compound & symmetry & system & experimental value & method & remark & result \\
\hline
triclinic LiBiV$_{4}$O$_{12}$ & P$\bar{1}$ & at 7.5 GPa & - & LAK & - & mean atomic volume 11.3 Å3/atom \\
hexagonal Mo$_{2}$SSe$_{3}$ & P$\bar{6}$m2 & -1.5% biaxial strain in the (0001) plane & - & MACE-MPA-0+D3(BJ) (machine-learned potential) & - & elastic strain energy 7.060 meV per atom; average in-plane normal stress (+ tensile, − compressive) -3.969 GPa \\
rhombohedral SiGe & R3m & - & - & PET-OMat-S (machine-learned potential) & - & mean atomic volume 22.0 Å3/atom \\
orthorhombic Sn$_{3}$C$_{2}$Ge & Cmc2$_{1}$ & - & - & PET-MAD-S 1.6 (machine-learned potential) & - & bulk elastic modulus 93 GPa \\
Ti2N2ClBr & Pmm2 & - & - & PBE+D3(BJ) & doubtful & static k value 61.5 \\
TiTaVSi6 & P2 & -1% biaxial strain in the (001) plane & - & SCAN & - & average DOS within approximately ±0.2 eV of the Fermi level 0.264 states/eV per atom; elastic strain energy 4.267 meV per atom; average in-plane normal stress (+ tensile, − compressive) -4.732 GPa \\
tetragonal TiCrC$_{2}$ & P4/mmm & - & - & PET-OMat-S (machine-learned potential) & - & elastic stiffness coefficient c$_{44}$ 135.2 GPa; Poisson's ratio (Hill) 0.219; longitudinal acoustic velocity (polycrystalline average) 8.739 km s⁻¹; aggregate shear-wave velocity V$_{S}$ 5.240 km s⁻¹; Debye temperature from elastic constants 818.2 K \\
trigonal Mo$_{2}$S$_{2}$SeTe & P3m1 & +1% uniaxial strain along [11-20] & - & DFT-HSE06 & - & calculated smallest direct gap 0.873 eV \\
hexagonal MoSSe & P6$_{3}$mc & +0.8% uniaxial strain along [1-100] & - & DFT (LDA) & doubtful & CBM effective mass 0.53 mₑ \\
tetragonal Cs$_{2}$AgYBr$_{6}$ & P4/mmm & P4/mmm order with 33% unlike pairs & - & DFT-PBEsol & - & mean atomic volume 35.4 Å3/atom \\
cubic perovskite SrTaO$_{3}$ & Pm$\bar{3}$m & - & - & DFT-PBEsol & - & lowest ω$_{opt}$(Γ) (< 0 if imaginary) 86.73 cm^-1 \\
As2Si3O9 & P63/m & - & - & PBE+D3(BJ) & - & hole eff. mass (directional harmonic avg.) 3.106 mₑ \\
MnCoNi2 & C2/m & - & - & SevenNet-l3i5 (machine-learned potential) & - & shear modulus (VRH average) 89.55 GPa; VRH-averaged elastic modulus E 226.8 GPa; Poisson's ratio (Hill) 0.267; longitudinal acoustic velocity (polycrystalline average) 5.673 km s⁻¹; aggregate shear-wave velocity V$_{S}$ 3.200 km s⁻¹; Debye temperature from elastic constants 476.8 K \\
Cu2GePBi & P4mm & - & - & DFT-PBE & - & average DOS within approximately ±0.2 eV of the Fermi level 0.338 states/eV per atom \\
orthorhombic SiC & Pmm2 & +4.5% biaxial strain in the (100) plane & unstrained SiC (α, P63mc): band gap = 3.03 eV (0 K) & DFT (LDA) & - & calculated VBM–CBM gap 0.00 eV \\
hexagonal La$_{3}$ScGe$_{3}$ & P$\bar{6}$m2 & - & - & SevenNet-l3i5 (machine-learned potential) & without LO-TO splitting & top zone-centre optical mode 227 cm^-1 \\